MgCdSSe [P3m1], +3.6% uniaxial strain along [11-20], other dimensions held by DFT-PBEsol => conduction-band effective mass 0.15 m_e
calcite-type scandium borate by vdW-DF-cx => conduction-band effective mass 1.42 m_e
pyrite-type RuS2 [Pa-3], at 3 GPa by GLLB-SC => conduction-band effective mass 0.42 m_e
Rh2O3(II)-type gallium(III) oxide by DFT-PBEsol => conduction-band effective mass 0.20 m_e; vs lab value: Ga2O3 (β, C2/m): electron mass 0.28 m_e (single crystal, approximate)
h-boron nitride, +1.5% axial strain in the [0001] direction by rev-vdW-DF2 => conduction-band effective mass 0.55 m_e
ZrSiC₂ [P3m1, no. 156] by DFT-r2SCAN (remark: doubtful) => conduction-band effective mass 0.56 m_e
V₂MoO₈, isolated sheet, εxx = +1%, other strain components zero, x ∥ shortest lattice vector by DFT-PBEsol => conduction-band effective mass 0.88 m_e
ZrTiS3Se [P3m1] by r²SCAN+D3(BJ) (remark: doubtful: the gap is so narrow that the bands may be inverted) => conduction-band effective mass 0.69 m_e
Sc₂GaAlN₄ [P3m1, no. 156] by DFT (LDA) => conduction-band effective mass 0.30 m_e
W₃MoS₂Se₆ [Pm, no. 6] by PBE+D3(BJ) (remark: doubtful) => conduction-band effective mass 0.49 m_e
SnSi₂GeO₈ [P1, no. 1] by r²SCAN+D3(BJ)-ATM => conduction-band effective mass 0.61 m_e
InAlPAs [Pmm2, no. 25], sheared by +1.5% between the [100] and [001] axes by rSCAN => conduction-band effective mass 0.31 m_e
YIn₂N₃ [P3̄m1, no. 164] by revPBE => conduction-band effective mass 0.10 m_e
Mg₂BVO₆ [R3, no. 146] by DFT-PBE => conduction-band effective mass 2.89 m_e
ordered Ge₀.₅Si₀.₅O₂ [C2, no. 5], under biaxial strain of +1.6% in the (001) plane, other dimensions fixed by DFT (LDA) => conduction-band effective mass 0.55 m_e
Pb₂TiSnO₆ [P4/mmm, no. 123] by AM05 (remark: doubtful) => conduction-band effective mass 0.69 m_e
Tl4Ga4SSe7 [P3m1] by r²SCAN+D3(BJ) => conduction-band effective mass 0.08 m_e
CdZn₂S₂Se [P3m1, no. 156], under biaxial strain of +2.4% in the (0001) plane, other dimensions fixed by DFT-PBEsol => conduction-band effective mass 0.10 m_e
AlGe₂TaO₆ [Fm3̄m, no. 225], under 7.5 GPa pressure by r²SCAN+rVV10 => conduction-band effective mass 0.28 m_e
ordered Cd₀.₂₅Zn₀.₇₅Te [P3m1, no. 156], under biaxial strain of +1.2% in the (0001) plane by DFT-PBEsol => conduction-band effective mass 0.08 m_e
HfZrSi2O8 [C222] by DFT-PBE (remark: doubtful) => conduction-band effective mass 1.23 m_e
zinc silicon nitride [P3m1, no. 156], +1% axial strain in the [0001] direction by DFT-PBE => conduction-band effective mass 0.21 m_e
Cs2LiSbI6 [Fm-3m], -1.5% biaxial strain in the (001) plane by DFT-PBEsol => conduction-band effective mass 0.33 m_e
Mo₂SSe₂Te [P2₁/m, no. 11] by r²SCAN+D3(BJ) => conduction-band effective mass 0.67 m_e